DFT results

H₂O/Ru(101̄5) precovered with tmm at a density of 2.2 nm⁻², 1.35 nm² cell, tmm: trimethylenemethane
functional: optB88-vdW//rev-vdW-DF2
remark: the same calculation in rev-vdW-DF2 missed its lab check on clean surfaces; the layer rearranges into a lower form than its reference; the search may have missed a lower arrangement of the layer
adsorption energy (negative if bound): -0.59 eV
change in adsorption energy from the clean surface (positive if weaker): 0.24 eV

pristine C54 TiSi₂(001), F atom (bonded to Ti of the surface) of reacted SiMe3F (split into C3H9Si (on Si and Ti) and F (on Ti)), adsorbed at a surface density of 0.64 × 10¹⁴ per cm²
functional: r²SCAN+rVV10
remark: the thin slab distorts; the surface is metastable, as it has a lower form; other products may be lower
bond length F-Ti (to the surface): 1.81 Å
height above the adsorbate-free surface's top heavy atom: 1.9 Å